First-principles data

- self-trapped holes (a peroxide at charge +2) in amorphous In-Zn oxide (In:Zn = 2:1), charge +2, as a peroxide ion, with O bonded to Zn at 1.92 Å, Zn at 2.01 Å, Zn at 2.43 Å, and O bonded to Zn at 2.01 Å, In at 2.18 Å: r2SCAN (remark: a learned potential made the glass; the holes would rather be in the valence band) O-O bond length 1.487 Å, highest harmonic wavenumber of the defect's atoms, with the host held 871 cm-1, mean Bader charge of that O -0.70 e
- m-hafnium(IV) oxide, Si substitutional on Hf (Si(Hf)), net magnetization 1 μB (q = +1), 0 μB (q = 0): HSE06 (remark: the host also self-traps holes; such energies were too low in their lab check) vertical photoionization energy (hole release from charge +1) 2.36 eV
- clean Ru(0001), reaction Et2S → C2H5S* + C2H5* (Et2S = diethyl sulfide), in-plane cell area 1.01 nm²: rev-vdW-DF2//r2SCAN+rVV10 (remark: not checked against measurements) reaction energy (from the separated reactants to the adsorbed products) -2.67 eV
- amorphous InGaZnO₄, Zn atom (bonded to 4 O at 1.93 to 2.01 Å), undefected host, quenched structure no. 5: HSE06 on r2SCAN geometries (remark: such values missed their lab check; a learned potential made the glass) quadrupole coupling C_Q of ⁶⁷Zn -8.6 MHz
- nickel monosilicide (NiSi) (Pnma), O atoms randomly occupying interstitial sites, N_defects/N_sites = 6.2/100: PBEsol (remark: a cell changed shape, which a film might not allow; not fully relaxed) shortest distance from O to the nearest O 2.59 Å, shortest distance from O to the nearest Ni 1.93 Å, shortest distance from O to the nearest Si 1.65 Å, shortest distance from Ni to the nearest Ni 2.36 Å, shortest distance from Ni to the nearest Si 2.14 Å, shortest distance from Si to the nearest Si 2.41 Å
- one Pt atom on free-standing monolayer 1H-MoS2 with Re in place of one Mo, where it lands: r2SCAN+rVV10 (remark: this method missed its lab check) distance from the sheet's mid-plane 2.70 Å
- amorphous SiO2 with 4.1 OH per nm², reaction O-H* + Hf(OiPr)4 → O-Hf(OiPr)3* + iPrOH (Hf(OiPr)4 = tetraisopropoxohafnium), 1.45 nm² cell: rev-vdW-DF2//r2SCAN+rVV10 (remark: not checked against measurements; one patch of a glass that a learned potential made; the slab has a lower form) reaction energy (from the separated reactants to the adsorbed products) -1.93 eV, reaction energy (from the separated reactants to the separated products) -1.12 eV, desorption energy of the gaseous product 0.81 eV
- the Σ17 (530)[001] symmetric tilt grain boundary in β-Sn: RPBE (remark: not checked against measurements; the work of separation may be too high; may depend on the cell's size; the boundary is a wide layer) work of separation 0.46 J/m²
- aqueous cleavage of the Si-Si bond of Si(SiH3)(PH2)(OH)-SiH3 (a cluster model of silicon with phosphorus) by OH⁻, 3 additional explicit water molecules, 1 M etchant, associative mechanism: LC-ωPBE-D3(BJ)/SMD//B3LYP-D4 (remark: this method missed its lab check) Gibbs energy of the product complex relative to the separated reactants (25 °C) -90.9 kJ/mol
- gas-phase dissociation Zn(O2CH)2⁺ (rearranged) → Zn(O2CH) + O2CH⁺ (rearranged): ωB97M-V//ωB97X-D3(BJ) (remark: not checked against measurements) dissociation energy at 0 K 1.46 eV
- otherwise H-passivated Ge(001)-2×1 surface, reaction C2H2(g) → C2H2* (addition to dangling bonds; one C atom bonds to each site) at the two atoms of one dimer (bare Ge and bare Ge), in-plane supercell area 2.56 nm²: r2SCAN+rVV10 zero-point correction to the activation barrier (from the adsorbed state) -0.02 eV, zero-point correction to the transition-state energy (relative to the separated reactants) 0.00 eV, zero-point correction to the adsorption energy before reaction 0.02 eV, zero-point correction to the reaction energy (from the separated reactants to the product) 0.12 eV
- gas-phase dissociation MoO2(NMe2)2 → MoO(NMe2)2 + O: B2GP-PLYP-D3(BJ)//ωB97X-D3(BJ) (remark: not checked against measurements) bond dissociation energy at 0 K 6.92 eV
- amorphous 3:1:2 indium-gallium-zinc oxide, O atom (bonded to 3 In and 1 Ga at 1.89 to 2.37 Å), undefected host, quenched structure no. 2: r2SCAN with semicore states (remark: such values missed their lab check; a learned potential made the glass; the sign means little, as η is near 1) quadrupole coupling C_Q of ¹⁷O 2.38 MHz
- TiN(111) capped with a complete F layer in place of the next N layer, reaction Mo(CO)6 → Mo(CO)5* + CO, at a gas pressure of 10 Pa, in a 0.93 nm² simulation cell: transition-state theory on r2SCAN+rVV10 (remark: this method missed its lab check on sticking probabilities; the saddle may be that of another motion) log10 of the net rate per site in s⁻¹, ignoring competing reactions (150 °C) -13.5, log10 of the net rate per site in s⁻¹, ignoring competing reactions (250 °C) -10.7, log10 of the net rate per site in s⁻¹, ignoring competing reactions (350 °C) -8.7, log10 of the net rate per site in s⁻¹, ignoring competing reactions (450 °C) -7.3
- clean W(100), one impact of a neutral 15 eV He atom, incidence ⊥ surface, two top-layer W atoms 1.18 and 1.79 Å off the incident axis, slab T = 0 K, depth from the top host atom (+ below, − above): r2SCAN molecular dynamics (remark: one trajectory, not a mean) depth of the projectile (at 13.7 fs) -0.12 Å, depth of the projectile (at 17.1 fs) 0.33 Å, depth of the projectile (at 27.6 fs) 0.23 Å, depth of the projectile (at 36.9 fs) -0.85 Å, depth of the projectile (at 42.3 fs) -1.99 Å, depth of the projectile (at 49.9 fs) -3.74 Å
- elementary step Ir(CO)₂* + * → Ir(CO)* + CO* on Ir(111): optB88-vdW//rev-vdW-DF2 (remark: the same calculation in rev-vdW-DF2 missed its lab check) activation barrier from the adsorbed reactant 0.30 eV
- Al-substituted rutile TiO₂ with interstitial lithium (16-f.u. supercell, 1 Al_Ti, 1 Li_i), lowest-energy configuration found, relaxed to zero stress, space group Cm, parent rutile axes with a ≤ b: r2SCAN+rVV10 (remark: not checked against measurements; the rutile cell can't hold a distortion that may lower it) lattice constant a 4.571 Å, lattice constant b 4.635 Å, lattice constant c 2.937 Å, volume per formula unit 31.12 Å³, largest deviation of a cell angle from 90° 0.4 degrees
- zinc-blende SiGe (F4̄3m), Hg substitutional on Si (Hg(Si)), atomically ordered alloy, net magnetization 3 μB/cell (q = +1), 2 μB/cell (q = 0): HSE06 (remark: the spin is unsure; such values missed their lab check) relaxation energy (charge +1, from the geometry of charge 0) 0.09 eV, Huang Rhys factor (charge +1, from the geometry of charge 0) 5.3, effective phonon energy (charge +1, along the +1/0 configuration coordinate) 16 meV, relaxation energy (charge 0, from the geometry of charge +1) 0.07 eV, Huang Rhys factor (charge 0, from the geometry of charge +1) 4.6, effective phonon energy (charge 0, along the +1/0 configuration coordinate) 16 meV
- sublimation Zn2(C8H18NO)2(Et)2(s) → Zn2(C8H18NO)2(Et)2(g) (C8H18NO has SMILES CC(CC(C)(C)[O-])N(C)C), molecular solid, space group: P1̄, formula units per primitive cell: 1: rev-vdW-DF2 (remark: this method missed its lab check on differences between like compounds; probably too high, as the crystal has no thermal expansion or disorder) sublimation entropy at 298 K and 1 bar 252 J/(mol K)
- β-Si3N4 (P63/m), Se on N's site, on the N site with 3 Si neighbours at a mean 1.73 Å, net spin 1 μB at charge 0 and 0 μB at charge -1: r2SCAN (remark: one charge is never the lowest (negative U); from an extrapolated curve; such barriers missed their lab check, and real ones can be far lower) classical capture barrier from the configuration-coordinate curves (hole capture at charge -1) 0.90 eV
- face-centered cubic metallic silver, substitutional Zn atom (Zn(Ag)): PBEsol (remark: this method missed its lab check) relaxation volume -2.4 Å³, slope of the formation energy with tensile biaxial strain in the (111) plane 20 meV/%, slope of the formation energy with tensile strain under uniaxial stress along [100] 3 meV/%
- O-deficient, Tm-doped monoclinic Hf₀.₅Zr₀.₅O₂ (P21/c), 18.8% of cation sites holding Tm and 4.69% of O sites empty for charge neutrality, fully relaxed Hf₁₃Zr₁₃Tm₆O₆₁ supercell, one special quasi-random structure: r2SCAN+rVV10 effective coordination number of O 3.4, mean bond length of O 2.141 Å
- gas-phase reaction Sn(dmamp)2 + H2O → Sn(OH)(dmamp) + Hdmamp, dmamp: 1-dimethylamino-2-methyl-2-propoxo: PBE0-D3(BJ) magnitude of the transition state's imaginary frequency 217 cm-1, O-H distance in the transition state (breaking bond) 1.341 Å, Sn-O distance in the transition state (breaking bond) 2.414 Å, O-H distance in the transition state (forming bond) 1.084 Å, Sn-O distance in the transition state (forming bond) 2.403 Å
- Ge-alloyed polar Pca2₁ Hf₀.₂₅Zr₀.₇₅O₂ with Ge on 6.25% of cation sites, 0 GPa, one Zr₂₃Hf₇Ge₂O₆₄ quasirandom supercell, spatially uniform +P to −P switching, tetragonal pathway: r2SCAN+rVV10 (remark: not checked against measurements) switching barrier 23.1 meV per formula unit, energy of the reversed state relative to the start, with the dopants left in place 9.4 meV per formula unit, spontaneous polarization (half the charge switched along c) 44.1 μC/cm²
- reaction Cu(dmap)2* → Cu(CH3N(CH3)CH2CH(CH2)O)(dmap)* + H* on Al-terminated θ-CuAl2(001), dmap: 1-dimethylamino-2-propoxide: harmonic transition-state theory on optB88-vdW//rev-vdW-DF2 (remark: the same calculation in rev-vdW-DF2 missed its lab check on barriers; a bond is so stretched that an adsorbate may be little more than its pieces) log10 of the backward rate constant in s⁻¹ (300 °C, per site at unit coverages) 2.5
- TaCl₄(NC₄H₈) → TaCl₃(NC₄H₈) + Cl (gas phase), ligand: pyrrolidino: r2SCAN-D4//ωB97X-D3(BJ) (remark: not checked against measurements) bond dissociation energy at 0 K 4.04 eV
- monoclinic gallium sesquioxide, Ga vacancy (V(Ga)), at the Ga site with 4 O neighbors (average distance 1.84 Å), spin moment 3 μB in the +2 charge state and 2 μB in the +1 charge state: HISS (remark: the same atoms are lower as another defect; the spin is unsure; this method missed its lab check) transition level above valence band (+2/+1) 0.85 eV, transition level below conduction band (+2/+1) 4.54 eV
- SiO₂/4H-SiC(11̄00), Si atom (bonded to 1 O at 1.66 Å and 3 C at 1.86 to 1.89 Å; 1.2 Å into the 4H-SiC from the interface) in a stack: PBEsol ΔSCF on HSE06 geometries (remark: atoms' shifts narrowly missed their lab check; one small model of the interface; the frozen core made Si's shifts 12% too large in test molecules) core-level Si 2p binding-energy shift (relative to the mean line inside the 4H-SiC) 0.60 eV, initial-state part of the Si 2p shift (relative to the mean line inside the 4H-SiC) 0.29 eV, final-state (screening) part of the Si 2p shift (relative to the mean line inside the 4H-SiC) 0.31 eV
- SiCl₂I adsorbed on the (110) facet of Mo₅Si₃ with Si as the terminating layer: rev-vdW-DF2 shortest bond from adsorbate Cl to surface Mo 2.50 Å, shortest bond from adsorbate Si to surface Si 2.52 Å, shortest bond from adsorbate I to surface Mo 2.81 Å, longest Cl-Si bond length within the adsorbate 2.55 Å, Si-I bond length within the adsorbate 2.94 Å
- LaSn intermetallic (Cmcm), crystal structure from r2SCAN, cell edges c, a, b in order of increasing length: PBEsol mean Fermi velocity 3.65 ×10⁵ m/s
- amorphous Ga-Zn oxide (Ga:Zn = 1:1), O atom (neighbours Ga at 1.84 Å (which has 4 O), Zn at 1.86 Å (3 O), Zn at 1.87 Å (4 O); 2.8 Å from the defect) at interstitial H (charge 0; as H on metal; nearest metals Zn at 1.8 Å, Zn at 1.9 Å, Zn at 3.0 Å, Ga at 3.2 Å and Zn at 3.3 Å): HSE06 on r2SCAN geometries (remark: a learned potential made the glass; the structure isn't a minimum in HSE06; this form is never the stable one in HSE06) isotropic ¹⁷O hyperfine coupling -10.9 MHz, principal ¹⁷O hyperfine value (smallest in size) 4.3 MHz, principal ¹⁷O hyperfine value (middle in size) 4.4 MHz, principal ¹⁷O hyperfine value (largest in size) -41.4 MHz
- substitutional Ni at the Al site of the Σ5 (310)[001] symmetric tilt grain boundary in CsCl-type NiAl, a single antisite in a boundary cell of area 0.78 nm²: PBEsol (remark: not checked against measurements) segregation energy from a substitutional site in bulk NiAl (negative if bound) (most stable site) -0.60 eV